Simulation summary

* CsCrTe2 in R3m, (0001)-plane biaxial strain: -1%: GGA-PBEsol mean in-plane stress, positive in tension -0.737 GPa
* CsKPdSe2 in Imm2: LDA volume 28 Å³ per atom
* Ni2AuCuIn8 in P422: vdW-DF2 volume 24 Å³ per atom
* β-oxygen (O), pressure: 1.5 GPa: TASK net magnetic moment 1.0 μB per atom